DFT results

r2SCAN run on ordered La2Pt2Mg0.5Cd0.5 in C2/m, monoclinic finished: average distance between Mg and its 4 nearest neighbours = 2.752 Å, average distance between Cd and its 4 nearest neighbours = 2.892 Å
r2SCAN run on ordered Mg0.75Zn0.25Se0.25Te0.75 in Cm, monoclinic finished: average distance between Mg and its 4 nearest neighbours = 2.735 Å
r2SCAN run on ordered MgS0.4Se0.2Te0.4 in Cm, monoclinic finished: average distance between Mg and its 4 nearest neighbours = 2.619 Å
r2SCAN run on Rb2Li2MgZnSe4 in C222 finished: average distance between Mg and its 4 nearest neighbours = 2.589 Å
r2SCAN run on ordered Mg0.5Cd0.5Pb2SSe2 in Cm, monoclinic finished: average distance between Mg and its 4 nearest neighbours = 2.560 Å, average distance between Cd and its 4 nearest neighbours = 2.651 Å
HSE06 run on Cd3Hg2MgSe2Te4 in P1, triclinic finished: average distance between Mg and its 4 nearest neighbours = 2.713 Å
r2SCAN run on Sr3MgCo2O6 in C2 (remark: not the ground state) finished: average distance between Mg and its 4 nearest neighbours = 1.937 Å, average distance between Co and its 4 nearest neighbours = 1.961 Å
r2SCAN run on CaMg3Se4 in Cm finished: average distance between Mg and its 4 nearest neighbours = 2.602 Å, average distance between Ca and its 4 nearest neighbours = 2.775 Å
r2SCAN run on PbMg3Zn2Se6 in Cm finished: average distance between Mg and its 4 nearest neighbours = 2.615 Å